{"compound": "BiSc3YTe3", "space_group": "Amm2", "method": "r²SCAN", "mean interatomic distance between yttrium and its 6 nearest neighbouring atoms [angstrom]": 3.058}